{"compound": "Hf2Se2TeS", "space_group": "#6", "method": "HSE03", "calculated band gap [eV]": 0.27}
{"compound": "AgCuAl2O4", "space_group": "#187", "system": "-2.4% biaxial strain in the (0001) plane", "method": "PBEsol", "calculated band gap [eV]": 1.18}